Computed values

[PET-OMAD-S (machine-learned potential)] Ag2AlBSe4 (I-4) (remark: doubtful: the cell and its end members may not have kept one structure): excess enthalpy over a mechanical mixture of I-42d AgAlSe2 and I-42d AgBSe2 = 8.223 meV per atom